DFT results

At the HISS level, a Hf-site vacancy in monoclinic HfO₂ (#14) (total magnetic moment 1 μB for q = +1 and 0 μB for q = 0) (remark: the same atoms are lower as another defect; the host also self-traps holes; such values missed their lab check) shows a vertical absorption energy for exciting a valence band electron to the defect at charge +1 of 2.85 eV.